Simulation summary

| Formula | Space group | System | Method | Remark | Result |
|---|---|---|---|---|---|
| SbAsO4 | P2_1/m, monoclinic | 2D form, number of layers: 2 | r2SCAN+D3(BJ) | - | average nearest-neighbour interatomic distance 1.746 angstrom; vertical distance between the top and bottom atoms 8.728 angstrom; average interlayer distance d 5.372 angstrom |
| RuRhAl2(110) slab | P4/mmm, tetragonal | film 10.5 angstroms in thickness | GGA-PBEsol | - | average nearest-neighbour interatomic distance 2.548 angstrom; distance between the top and bottom atomic planes of the slab 8.412 angstrom; closest atom–atom distance 2.519 angstrom |
| PdNiGaAs | Pmn21 | (010) surface, 16.9 Å film | r²SCAN | - | average nearest-neighbour interatomic distance 2.399 angstrom; distance between the top and bottom atomic planes of the slab 15.99 angstrom; closest atom–atom distance 2.315 angstrom |
| Pt2CuAl6 | P-3m1 | (10-10) surface, 3.6 Å film | GGA-PBE | - | average nearest-neighbour interatomic distance 2.448 angstrom; distance between the top and bottom atomic planes of the slab 2.332 angstrom; closest atom–atom distance 2.428 angstrom |
| Sn3H | - | 2D form, fluorine replacing the outermost hydrogen | GGA-PBE | - | average nearest-neighbour interatomic distance 2.414 angstrom; vertical distance between the top and bottom atoms 14.74 angstrom; nearest-neighbour distance from a substitution site to the rest of the slab 1.950 angstrom |
| In3AlGaP5 | Cm | (010) surface, 6.0 Å film | GGA-PBEsol | - | average nearest-neighbour interatomic distance 2.409 angstrom; distance between the top and bottom atomic planes of the slab 4.580 angstrom; closest atom–atom distance 2.316 angstrom |
| NbW3C4(100) slab | Imm2, orthorhombic | film 4.4 angstroms in thickness | GGA-PBE | - | average nearest-neighbour interatomic distance 2.087 angstrom; distance between the top and bottom atomic planes of the slab 2.870 angstrom; closest atom–atom distance 2.035 angstrom |
| ZrSn2S6 | C2/m, monoclinic | 2D form, 1 ML | r2SCAN+D3(BJ) | - | average nearest-neighbour interatomic distance 2.561 angstrom; vertical distance between the top and bottom atoms 2.950 angstrom; cell parameter a 3.659 angstrom; b-axis length 19.13 angstrom |
| SrS | - | (001) slab, t ≈ 9 Å, outermost Sr atoms replaced with Ca | LDA | - | average nearest-neighbour interatomic distance 2.826 angstrom; vertical distance between the top and bottom atoms 5.789 angstrom; nearest-neighbour distance from a substitution site to the rest of the slab 2.758 angstrom |
| ZnTi4As4Se | I4/mmm | (001) surface, 5.1 Å film | GGA-PBEsol | - | average nearest-neighbour interatomic distance 2.506 angstrom; distance between the top and bottom atomic planes of the slab 3.029 angstrom; closest atom–atom distance 2.474 angstrom |
| Ni2O3(0001) slab | R-3c, rhombohedral | film 4.4 angstroms in thickness | GGA-PBE | - | average nearest-neighbour interatomic distance 1.834 angstrom; distance between the top and bottom atomic planes of the slab 2.984 angstrom; closest atom–atom distance 1.819 angstrom |
| 2H-WSSe | - | 2D form, number of layers: 3 | PBE+D3(BJ) | - | average nearest-neighbour interatomic distance 2.453 angstrom; vertical distance between the top and bottom atoms 15.75 angstrom; average interlayer distance d 6.243 angstrom |
| Fe2PCl | P4mm, tetragonal | 2D form, number of layers: 2 | rev-vdW-DF2 | doubtful | average nearest-neighbour interatomic distance 2.186 angstrom; vertical distance between the top and bottom atoms 7.483 angstrom; average interlayer distance d 5.005 angstrom |
| HfTi2N3(10-10) slab | P-3m1, trigonal | film 10.6 angstroms in thickness | GGA-PBEsol | - | average nearest-neighbour interatomic distance 2.043 angstrom; distance between the top and bottom atomic planes of the slab 9.381 angstrom; closest atom–atom distance 1.949 angstrom |
| ordered Zr0.5Ti0.5Si2(010) slab | Amm2, orthorhombic | film 5.4 angstroms in thickness | GGA-PBE | - | average nearest-neighbour interatomic distance 2.520 angstrom; distance between the top and bottom atomic planes of the slab 3.939 angstrom; closest atom–atom distance 2.380 angstrom |
| TiTaRu2(110) slab | P4/mmm, tetragonal | film 4.3 angstroms in thickness | GGA-PBEsol | - | average nearest-neighbour interatomic distance 2.549 angstrom; distance between the top and bottom atomic planes of the slab 2.168 angstrom; closest atom–atom distance 2.545 angstrom |
| tetragonal BiOCl | P4/nmm | sheet, 2 layers | PBE+D3(BJ) | - | average nearest-neighbour interatomic distance 2.573 angstrom; vertical distance between the top and bottom atoms 12.78 angstrom; average interlayer distance d 7.445 angstrom |
| NaNbS2(10-10) slab | P6_3/mmc, hexagonal | film 8.9 angstroms in thickness | GGA-PBE | - | average nearest-neighbour interatomic distance 2.546 angstrom; distance between the top and bottom atomic planes of the slab 7.881 angstrom; closest atom–atom distance 2.455 angstrom |
| BaZnF4 | Cmc21 | (010) surface, 21.8 Å film | r²SCAN | - | average nearest-neighbour interatomic distance 2.101 angstrom; distance between the top and bottom atomic planes of the slab 20.07 angstrom; closest atom–atom distance 1.939 angstrom |
| zinc-blende ZnS(110) slab | - | film 3.8 angstroms in thickness | GGA-PBEsol | - | average nearest-neighbour interatomic distance 2.238 angstrom; distance between the top and bottom atomic planes of the slab 2.204 angstrom; closest atom–atom distance 2.238 angstrom |
| HfNbC2(010) slab | Pmmn, orthorhombic | film 9.1 angstroms in thickness | GGA-PBE | - | average nearest-neighbour interatomic distance 2.197 angstrom; distance between the top and bottom atomic planes of the slab 6.910 angstrom; closest atom–atom distance 2.074 angstrom |
| ordered KCl0.5I0.5(11-20) slab | R-3m, rhombohedral | film 9.1 angstroms in thickness | LDA | - | average nearest-neighbour interatomic distance 3.064 angstrom; distance between the top and bottom atomic planes of the slab 7.223 angstrom; closest atom–atom distance 2.942 angstrom |
| hcp Co | P63/mmc | (0001) surface, 17.8 Å film | GGA-PBEsol | - | average nearest-neighbour interatomic distance 2.410 angstrom; distance between the top and bottom atomic planes of the slab 15.77 angstrom; closest atom–atom distance 2.389 angstrom |
| NbMoS4 | Cm, monoclinic | 2D form, number of layers: 2 | r2SCAN+D3(BJ) | - | average nearest-neighbour interatomic distance 2.419 angstrom; vertical distance between the top and bottom atoms 9.144 angstrom; average interlayer distance d 6.026 angstrom |